PET-OMAD-S (machine-learned potential) run on ordered Hf₀.₅Ti₀.₅N [Pmma] (remark: without LO-TO splitting) finished: top zone-centre optical mode = 717 cm-1
HSE06 run on ZrSSe [Pnma] finished: calculated min. direct gap = 1.581 eV
HSE06 run on Ir₂Cu [I4/mmm] finished: enthalpy of formation = 0.13 eV atom⁻¹
HSE06 run on Pb₃SnS₄ [Amm2] finished: calculated band gap Eg = 1.34 eV